Computed values

Task: estimate the GGA-PBEsol result for ordered CsI1.5Br0.5 in Cm (remark: doubtful: the cell and its end members may not have kept one structure).
Answer: ΔH_mix relative to CsBr2 (C2/m) and CsI2 (C2/m) -16.25 meV atom⁻¹